Computed values

Formula; Symmetry; System; Theory; Remark; Result; expt.
tetragonal Ti5TaIn4; P4/mmm; neutral interstitial C atom, 40-atom cell, from the pure elements; r2SCAN; -; defect formation enthalpy ΔH_f -2.27 eV; -
rhombohedral TlAsTe2(11-20) surface; R3m; 10.4 Å film; r2SCAN+rVV10; -; computed energy gap 1.00 eV; bulk TlAsTe2 (amorphous): optical gap 0.62 eV (300 K)
orthorhombic CdZnO2(010) surface; Cmc2_1; 19.0 Å film; HSE06; -; E_vac − E_CBM 4.90 eV; -
hexagonal ZrTiB4; P6/mmm; -; r2SCAN+D3(BJ); -; mean atomic volume 9.3 Å³/atom; -
YCo4Ga8; I4/mmm; neutral H interstitial, 26-atom cell; r2SCAN; -; near-Fermi-level density of states (DOS, window half-width ≈ 0.4 eV) 0.591 states/eV per atom; -
orthorhombic CdZn3Se4; Amm2; Sb-for-Se substitution (next to 2 Cd and 2 Zn), 1 in 16; LDA; doubtful: the moment doesn't fit the electron count, so bands are partly filled on this k-mesh; "total magnetization of the cell 0.657 Bohr magnetons; largest single-site spin moment (m_max) 0.326 Bohr magnetons"; -
Bi6As2SbS11; Cm; middle pair; TM; doubtful: it includes the strain energy of another functional's geometry; pair interaction energy (negative = attractive) -0.995 eV; -
orthorhombic La2Ni2Ga; Cmmm; -; rMS-RPBEl; doubtful: it includes the strain energy of another functional's geometry; enthalpy of formation -0.44 eV/atom; -